Computed values

BaCaMgP$_{2}$ in Cmc2$_{1}$
functional: HSE06+SOC
thermoelectric power of the undoped crystal at 600 K: -283 uV/K